| formula | symmetry | system | functional | remark | total spin moment m$_s$ of the cell [μ_B] | largest on-site spin moment [μ_B] |
|---|---|---|---|---|---|---|
| BaNiO3 | No. 186 | Ru at the Ni position, site fraction 1/6 | PBEsol+U | - | 3.999 | 1.585 |
| cubic LaInF$_6$ (lanthanum indium fluoride) | Fm$\bar{3}$m | neutral interstitial La, 32-atom supercell | DFT-PBEsol | doubtful: the moment doesn't fit the electron count, so bands are partly filled on this k-mesh | 0.556 | 0.033 |
| orthorhombic Bi$_2$SiO$_5$ | Cmc2$_1$ | Si-site Sb, 1 of 4 replaced | DFT (LDA) | - | 0.937 | 0.170 |
| orthorhombic AlH$_3$ (aluminum hydride) | Cmcm | Al-site Zn (site 1 of 2), 1 of 18 replaced | WC | doubtful: the moment doesn't fit the electron count, so bands are partly filled on this k-mesh | 0.823 | 0.104 |
| chalcopyrite CuAlS$_2$ | - | S-site Bi, 1 of 16 replaced | DFT (LDA) | doubtful | 0.000 | 0.000 |
| cubic Ba$_2$FeTaO$_6$ (barium iron tantalum oxide) | Fm$\bar{3}$m | Fe-site Ni, 1 of 4 replaced | DFT-PBEsol | not the ground state | 16 | 3.825 |
| monoclinic AgCNS | - | S-site Sb, 1 of 8 replaced | DFT-r2SCAN | - | 1 | 0.127 |
| Bi2O2ClBr | P4mm | Pb substituting for Bi (site 2 of 2), 1 in 8 | AM05 | - | 0.930 | 0.120 |
| hexagonal perovskite Ba$_5$Nb$_4$O$_{15}$ | - | Nb-site Ni (3-fold site), 1 of 4 replaced | WC | - | 1 | 0.312 |
| 2H-YCuO2 | P63/mmc | Ni substituting for Cu, 1 in 8 | DFT-r2SCAN | - | 1.002 | 0.916 |
| monoclinic Na$_3$Mn$_2$SbO$_6$ | C2/m | neutral missing Sb atom, 48-atom supercell | DFT-PBEsol | - | 1 | 4.243 |
| 2H-CuAlO2 | P63/mmc | Rh substituting for Cu, 25% Rh | rSCAN | doubtful | 0.314 | 0.240 |
| tetragonal KNaLaNbO$_5$ | P4/nmm | Nb-site Ru, 1 of 4 replaced | DFT-PBEsol | doubtful: the cell isn't fully relaxed | 3 | 1.477 |
| hexagonal GeSb$_4$Te$_7$ | P$\bar{3}$m1 | Sb-site Re (site 1 of 2), 1 of 12 replaced | rVV10 | doubtful | 0.422 | 0.178 |
| MnTeMoO$_6$ | - | O-site N (3-fold site) in a sheet, 1 of 24 replaced | optPBE-vdW | not the ground state | 19 | 4.393 |
| K2HN3C3O3 | Cmcm | As substituting for C (site 2 of 2), 1 in 6 | DFT (LDA) | - | 1 | 0.266 |
| monoclinic ordered Hg$_{0.375}$Zn$_{0.625}$S | Pm | neutral missing Hg atom (site 1 of 3), 32-atom supercell | r2SCAN+D3(BJ) | doubtful: the moment doesn't fit the electron count, so bands are partly filled on this k-mesh | 1.021 | 0.278 |
| orthorhombic KMgTlSiTe$_4$ | I222 | Mg-site Ag, 1 of 4 replaced | r2SCAN+D3(BJ) | - | 0.977 | 0.101 |
| ε-FeSi | - | Si-site In, 1 of 16 replaced | DFT-r2SCAN | doubtful: the moment doesn't fit the electron count, so bands are partly filled on this k-mesh | 17.96 | 1.460 |
| InSeO3F | #11 | arsenic-for-oxygen substitution (As(O)) (2-fold site), site fraction 1/12 | MS0 | - | 1 | 0.394 |
| trigonal ordered Mg$_{0.5}$Zn$_{0.5}$S$_{0.625}$Se$_{0.375}$ | P3m1 | Zn-site In (site 4 of 4), 1 of 12 replaced | PBEsol+D3(BJ) | doubtful | 0.038 | 0.006 |
| Al3PAs2 | P63mc | Si substituting for As (site 1 of 2), 1 in 16 | r2SCAN0 | doubtful | 0.000 | 0.000 |
| In2HfSe3 | P21/m | neutral Hf interstitial, 48-atom cell | rVV10 | doubtful: the moment doesn't fit the electron count, so bands are partly filled on this k-mesh | 0.500 | 0.093 |
| RuIn2BiO8 | Cmmm | neutral Ru-on-In antisite, 24-atom cell | r2SCAN+D3(BJ) | doubtful: the cells may be in different spin or electronic states, so their differences needn't come from the stated change | 6.973 | 1.642 |
| trigonal intermetallic Co$_2$Cu$_5$Al$_5$ | P3m1 | Co-site Pt (next to 6 Al and 6 Co), 25% Pt substitution | DFT-PBEsol | doubtful: two programs disagree under PBEsol | 0.000 | 0.000 |
| rinneite (K$_3$NaFeCl$_6$) | - | K-site Rb, 1 of 12 replaced | DFT-HSE06 | - | 16 | 3.693 |
| triclinic V$_5$O$_{12}$ (vanadium oxide) | P1 | vanadium-site Ti (site 5 of 5), 20% Ti substitution | DFT-PBEsol | - | 0.000 | 0.000 |
| tetragonal U$_2$N$_2$Te | I4/mmm | N-site C, 1 of 10 replaced | DFT-HSE06 | - | 19 | 1.509 |
| Ba3InSe4Cl | I4/mcm | Sn substituting for In, 1 in 4 | DFT-r2SCAN | - | 1 | 0.189 |
| In3GaAl4P8 | Pm | neutral P vacancy (site 2 of 8), 32-atom cell | DFT-HSE06 | doubtful | 0.500 | 0.078 |
| monoclinic InMoO$_4$F | C2/m | O-site As (site 3 of 3), 1 of 16 replaced | DFT-PBEsol | - | 1 | 0.385 |
| tetragonal Cs$_2$MoOCl$_5$ | I4mm | O-site S, 1 of 4 replaced | r2SCAN+D3(BJ)-ATM | - | 4 | 0.785 |